Simulation summary

crystal & space group & theory & density of states within about 0.4 eV of the Fermi level [states/eV per atom] \\
\hline
Hf2NbSe6 & R-3, No. 148 & HSE12s & 0.383 \\